| formula | space group | case | functional | lowest optical phonon at the zone centre (negative if imaginary) [cm⁻¹] |
|---|---|---|---|---|
| Ga2Al2AsSb3 | P3m1 | +1% biaxial strain in the (11-20) plane | DFT-r2SCAN | 42.08 |